First-principles data

We ran r2SCAN+rVV10 on the reaction Ga (second layer) + Ge (top layer) → Ga (top layer) + Ge (second layer) (direct exchange between the top two layers; the two bonded atoms swap places directly, with no adatom or vacancy to help) on clean Si(001)-2×1, with its top layer of Ge (2.36 nm² cell) (remark: not checked against measurements) and found that its energy of the products relative to the reactants is -0.43 eV and its reaction energy into the product at the optimal site identified is -0.50 eV.